First-principles data

crystal  functional  remark  computed E$_{g}$(bottom layer) [eV]  computed E$_{g}$(top layer) [eV]
WS$_{2}$/Sb$_{2}$Te$_{3}$ vdW heterojunction  HSE06 with r²SCAN's spin-orbit shift  -  0.718  2.044
HfS$_{3}$/SnS vdW heterojunction  HSE06 with r²SCAN's spin-orbit shift  -  2.126  1.937
WSeS/HfSe$_{2}$ vdW heterojunction  HSE06 with r²SCAN's spin-orbit shift  -  1.132  1.904
CdPSe$_{3}$/GeSe vdW heterojunction  HSE06 with r²SCAN's spin-orbit shift  -  1.819  2.368
MoSTe/HfSe$_{2}$ vdW heterojunction  HSE06 with r²SCAN's spin-orbit shift  unreliable, as it has next to no gap  1.132  1.490
PtSe$_{2}$/PtTeS vdW heterojunction  HSE06 with r²SCAN's spin-orbit shift  -  1.230  1.741
WTeS on HgI2  HSE06 with r²SCAN's spin-orbit shift  -  2.560  1.649